At the ωB97M-V//ωB97X-D3(BJ) level, the gas-phase dissociative ionization e⁻ + Mo(MeCp)(CO)2(NO) → Mo(CO)2(NO) + MeCp⁺ + 2 e⁻ (remark: not checked against measurements; the double hybrid and the other functionals disagree; a ground state's spin is unsure) shows a 0 K thermochemical limit for the reaction of 13.10 eV.

According to B2GP-PLYP-D3(BJ)//ωB97X-D3(BJ), dissociative electron capture by gaseous CHFClBr to give CHFBr + Cl⁻ (remark: not checked against measurements) has a 0 K thermochemical limit for the reaction of -0.17 eV.

At the PBE0-D3(BJ)//ωB97X-D3(BJ) level, the gas-phase dissociative electron attachment e⁻ + SnH2Et → SnHEt + H⁻ (remark: not checked against measurements) shows a 0 K thermochemical limit for the reaction of 1.43 eV.

At the B2GP-PLYP-D3(BJ)//ωB97X-D3(BJ) level, the gas-phase dissociative ionization e⁻ + tBu-dad → (CH3)3CNCHCHNC(CH2)(CH3)2⁺ (rearranged) + H + 2 e⁻ (parent molecule: 1,4-di-tert-butyl-1,4-diazabutadiene) (remark: this method's mean absolute error is over its lab check's limit) shows a 0 K thermochemical limit for the reaction of 8.79 eV.

According to CCSD(T)//ωB97X-D3(BJ), the gas-phase dissociative ionization e⁻ + CoCl2Br → CoCl2⁺ + Br + 2 e⁻ (remark: not checked against measurements; some of this molecule's thresholds have a large triples correction) has a 0 K thermochemical limit for the reaction of 11.89 eV.

According to r2SCAN-D4//ωB97X-D3(BJ), O⁺ fragment ion production via e⁻ + ReOF5 → ReF5 + O⁺ + 2e⁻ in the gas phase (remark: not checked against measurements) has a 0 K thermochemical limit for the reaction of 19.28 eV.

At the ωB97M-V//ωB97X-D3(BJ) level, the gas-phase ion-pair formation e⁻ + SnMe2I → SnMeI⁺ + CH3⁻ + e⁻ (remark: not checked against measurements) shows a 0 K thermochemical limit for the reaction of 9.64 eV.

According to CCSD(T)//ωB97X-D3(BJ), dissociative electron capture by gaseous Ir(O)H2 to give Ir(O)H + H⁻ (remark: not checked against measurements; some of this molecule's thresholds have a large triples correction) has a 0 K thermochemical limit for the reaction of 2.19 eV.

At the PBE0-D3(BJ)//ωB97X-D3(BJ) level, the gas-phase dissociative electron attachment e⁻ + Sb(iPr)Cl2 → Sb(iPr)Cl + Cl⁻ (remark: not checked against measurements) shows a 0 K thermochemical limit for the reaction of -0.05 eV.

At the CCSD(T)//ωB97X-D3(BJ) level, the reaction InF2Br(g) + e⁻ → InFBr⁻(g) + F(g) (remark: not checked against measurements) shows a 0 K thermochemical limit for the reaction of 1.18 eV.

According to PBE0-D3(BJ)//ωB97X-D3(BJ), the gas-phase dissociative electron attachment e⁻ + Re(O)H → ReH + O⁻ (remark: not checked against measurements; includes a large, rough spin-orbit shift; a ground state's spin is unsure) has a 0 K thermochemical limit for the reaction of 4.95 eV.

At the B2GP-PLYP-D3(BJ)//ωB97X-D3(BJ) level, the gas-phase dissociative electron attachment e⁻ + Mo(MeCp) → Mo + MeCp⁻ (remark: not checked against measurements) shows a 0 K thermochemical limit for the reaction of 0.72 eV.

According to ωB97M-V//ωB97X-D3(BJ), the gas-phase ion-pair formation e⁻ + AlMe2(iPr) → AlMe(iPr)⁺ + CH3⁻ + e⁻ (remark: not checked against measurements) has a 0 K thermochemical limit for the reaction of 9.47 eV.

At the B2GP-PLYP-D3(BJ)//ωB97X-D3(BJ) level, H⁺ fragment ion production via e⁻ + RhH(CO)2 → Rh(CO)2 + H⁺ + 2e⁻ in the gas phase (remark: not checked against measurements) shows a 0 K thermochemical limit for the reaction of 16.41 eV.

At the CCSD(T)//ωB97X-D3(BJ) level, the electron-induced dipolar dissociation of gaseous Hf(OH)2 into Hf(OH)⁺ and OH⁻ (remark: not checked against measurements) shows a 0 K thermochemical limit for the reaction of 10.39 eV.

According to ωB97M-V//ωB97X-D3(BJ), gas-phase CO⁺ formation via e⁻ + RuF2(CO)4 → RuF2(CO)3 + CO⁺ + 2e⁻ (remark: not checked against measurements) has a 0 K thermochemical limit for the reaction of 15.23 eV.

According to CCSD(T)//ωB97X-D3(BJ), the dipolar dissociation (DD) channel e + Co(O)H2 → O⁻ + [CoH2]⁺ + e (gas phase, rearranged cation) (remark: not checked against measurements; some of this molecule's thresholds have a large triples correction; spin-contaminated; a species has a lower, rearranged form; the neutral has a lower form) has a 0 K thermochemical limit for the reaction of 9.42 eV.

According to ωB97M-V//ωB97X-D3(BJ), the gas-phase ion-pair formation e⁻ + guan → (CH3)2CHNCNCH(CH3)2⁺ + NMe2⁻ + e⁻ (parent molecule: the neutral radical of the N,N'-diisopropyl-2-dimethylamidoguanidinato ligand) (remark: not checked against measurements) has a 0 K thermochemical limit for the reaction of 8.63 eV.

At the B2GP-PLYP-D3(BJ)//ωB97X-D3(BJ) level, the gas-phase dissociative electron attachment e⁻ + AlCl2(Me-amd) → AlCl2 + Me-amd⁻ (Me-amd: N,N'-dimethylacetamidinato) (remark: not checked against measurements) shows a 0 K thermochemical limit for the reaction of 3.67 eV.

At the ωB97M-V//ωB97X-D3(BJ) level, the gas-phase dissociative ionization e⁻ + BMe2(SiCl3) → BMe2⁺ + SiCl3 + 2 e⁻ (remark: not checked against measurements) shows a 0 K thermochemical limit for the reaction of 9.78 eV.

At the CCSD(T)//ωB97X-D3(BJ) level, the ionizing electron–molecule collision e + In(NCO) → NCO + In⁺ + 2e in the gas phase (remark: not checked against measurements) shows a 0 K thermochemical limit for the reaction of 9.95 eV.

According to B2GP-PLYP-D3(BJ)//ωB97X-D3(BJ), the gas-phase ion-pair formation e⁻ + RuCpEt(CO)2 → RuCpEt(CO)⁻ (rearranged) + CO⁺ + e⁻ (remark: not checked against measurements) has a 0 K thermochemical limit for the reaction of 15.02 eV.

According to PBE0-D3(BJ)//ωB97X-D3(BJ), the gas-phase ion-pair formation e⁻ + AlH(OiPr) → AlH⁻ + OiPr⁺ (rearranged) + e⁻ (remark: not checked against measurements) has a 0 K thermochemical limit for the reaction of 8.79 eV.

According to ωB97M-V//ωB97X-D3(BJ), the polar dissociation of an isolated SeO(OH)2 molecule to Se(OH)2⁺ and O⁻ by electron impact (remark: not checked against measurements) has a 0 K thermochemical limit for the reaction of 11.31 eV.

According to r2SCAN-D4//ωB97X-D3(BJ), the gas-phase dissociative ionization e⁻ + ZnH(tBu) → Zn(tBu) + H⁺ + 2 e⁻ (remark: not checked against measurements) has a 0 K thermochemical limit for the reaction of 16.68 eV.

According to r2SCAN-D4//ωB97X-D3(BJ), the gas-phase dissociative electron attachment e⁻ + BMe → B + CH3⁻ (remark: not checked against measurements) has a 0 K thermochemical limit for the reaction of 3.86 eV.

At the PBE0-D3(BJ)//ωB97X-D3(BJ) level, the gas-phase dissociative ionization e⁻ + Pt(CO)2(NCMe) → Pt(CO)2⁺ + MeCN + 2 e⁻ (NCMe: acetonitrile) (remark: not checked against measurements) shows a 0 K thermochemical limit for the reaction of 9.46 eV.

At the PBE0-D3(BJ)//ωB97X-D3(BJ) level, the reaction ZrClBr3(g) + e⁻ → ZrBr3⁻(g) + Cl(g) (remark: not checked against measurements; a ground state's spin is unsure) shows a 0 K thermochemical limit for the reaction of 3.33 eV.

At the B2GP-PLYP-D3(BJ)//ωB97X-D3(BJ) level, the polar dissociation of an isolated TaCl4(NSi2H6) molecule to TaCl3(NSi2H6)⁺ and Cl⁻ by electron impact (remark: not checked against measurements) shows a 0 K thermochemical limit for the reaction of 6.75 eV.

At the B2GP-PLYP-D3(BJ)//ωB97X-D3(BJ) level, the gas-phase dissociative electron attachment e⁻ + CH2I → CHI + H⁻ (remark: not checked against measurements; a ground state's spin is unsure) shows a 0 K thermochemical limit for the reaction of 3.94 eV.

According to B2GP-PLYP-D3(BJ)//ωB97X-D3(BJ), the gas-phase ion-pair formation e⁻ + WSCl4 → WCl4⁺ + S⁻ + e⁻ (remark: not checked against measurements) has a 0 K thermochemical limit for the reaction of 10.43 eV.

According to CCSD(T)//ωB97X-D3(BJ), the gas-phase ion-pair formation e⁻ + AlMe2(vinyl) → AlMe(vinyl)⁺ + CH3⁻ + e⁻ (remark: not checked against measurements) has a 0 K thermochemical limit for the reaction of 9.75 eV.